Computed values

[DFT (r2SCAN)] BeSiAsP (space group Cc), (110) surface, ending in half a plane of Be over As: average surface formation energy = 1.35 J m⁻², mean tensile surface stress averaged over in-plane directions = 1.4 N/m
[DFT (r2SCAN)] Rh6Zn5Si (space group Immm), (011) surface, ending in Zn over Rh, Zn and Rh and, on the other side, ending in Rh over Zn: average surface formation energy = 2.14 J m⁻², mean tensile surface stress averaged over in-plane directions = 1.5 N/m
[DFT (r2SCAN)] Y₅Ir₃ (space group P4/ncc), (001) slab, Ir-terminated, with 2 Y, 4 Y and 4 Ir beneath and, on the other side, Ir-terminated, with 4 Y and 4 Ir beneath: average surface formation energy = 1.42 J m⁻², mean tensile surface stress averaged over in-plane directions = 1.1 N/m
[DFT (r2SCAN)] YZnAl (space group P6₃/mmc), (0001) slab, ZnAl-terminated, with Y beneath and, on the other side, Y-terminated, with ZnAl beneath: average surface formation energy = 1.34 J m⁻², mean tensile surface stress averaged over in-plane directions = 0.4 N/m
[DFT (r2SCAN)] MnFeCo₆ (space group Amm2), (001) slab, MnCo₃-terminated, with FeCo₃ beneath and, on the other side, FeCo₃-terminated, with MnCo₃ beneath: average surface formation energy = 2.41 J m⁻², mean tensile surface stress averaged over in-plane directions = 2.1 N/m
[DFT (r2SCAN)] La₂Fe₂Si₂C (space group C2/m), (100) slab, FeSi-terminated, with FeSi beneath and, on the other side, La-terminated, with C beneath: average surface formation energy = 1.61 J m⁻², mean tensile surface stress averaged over in-plane directions = 0.3 N/m
[DFT (r2SCAN)] Ba₄Al₃Ge₅ (space group P-6m2), (10-10) slab, terminated by Al (out of AlGe₃), with Ge (out of Al₂Ge₂), a half layer of Ba and AlGe₃ beneath and, on the other side, terminated by a half layer of Ba, with Al₂Ge (out of Al₂Ge₂), 3 Ge (out of AlGe₃) and 4 Ba beneath: average surface formation energy = 0.80 J m⁻², mean tensile surface stress averaged over in-plane directions = 0.9 N/m
[DFT (r2SCAN)] ordered Mg₀.₅Hg₀.₅S (space group P3m1), (10-10) slab, MgS-terminated, with HgS beneath and, on the other side, HgS-terminated, with MgS beneath: average surface formation energy = 0.39 J m⁻², mean tensile surface stress averaged over in-plane directions = 0.0 N/m
[r2SCAN+rVV10] Ag₃TiSe₄ (space group P-43m), (100) slab, Ag-terminated, with 2 Se beneath and, on the other side, terminated by 2 Se, with Ag₂Ti beneath: average surface formation energy = 0.42 J m⁻², mean tensile surface stress averaged over in-plane directions = 0.1 N/m
[DFT (r2SCAN)] FeSnRuO₆ (space group P4₂nm), (001) slab, FeO₂-terminated, with RuO₂ beneath and, on the other side, SnO₂-terminated, with RuO₂ beneath: average surface formation energy = 1.79 J m⁻², mean tensile surface stress averaged over in-plane directions = 1.9 N/m
[DFT (r2SCAN)] Fe₃GaGe₂ (space group P6/mmm), (10-10) slab, FeGa-terminated, with Ge beneath and, on the other side, Ge-terminated, with 2 Fe beneath: average surface formation energy = 1.57 J m⁻², mean tensile surface stress averaged over in-plane directions = 0.1 N/m
[DFT (r2SCAN)] Heusler Ni₂ZrAl, (100) slab, terminated by 2 Ni, with ZrAl beneath and, on the other side, ZrAl-terminated, with 2 Ni beneath: average surface formation energy = 2.29 J m⁻², mean tensile surface stress averaged over in-plane directions = 2.7 N/m
[DFT (r2SCAN)] Y₄PdAg₂Ga (space group R-3m), (10-11) slab, Pd-terminated, with Y beneath and, on the other side, Y-terminated, with Ag, Y and Ga beneath: average surface formation energy = 1.27 J m⁻², mean tensile surface stress averaged over in-plane directions = 0.6 N/m
[DFT (r2SCAN)] CaCdSn (space group P-62m), (11-21) slab, terminated by 2 Sn, with 2 Ca beneath and, on the other side, CdSn-terminated, with Ca beneath: average surface formation energy = 0.72 J m⁻², mean tensile surface stress averaged over in-plane directions = 0.7 N/m
[DFT (r2SCAN)] Ag3Sn2Ge3P6 (space group I-43m), (110) surface, ending in 2 Ag over Ge2P3 and, on the other side, ending in Ag2Sn2P2 over 2 Ag: average surface formation energy = 0.81 J m⁻², mean tensile surface stress averaged over in-plane directions = 1.0 N/m
[DFT (r2SCAN)] SrCoGa4 (space group Pmma), (101) surface, ending in Ga over Sr and, on the other side, ending in Sr over Ga: average surface formation energy = 1.14 J m⁻², mean tensile surface stress averaged over in-plane directions = 0.7 N/m